First-principles data

FeMnPt (P3m1) by DFT (LDA) (remark: not the ground state) → net magnetic moment μ 1.93 Bohr magnetons per atom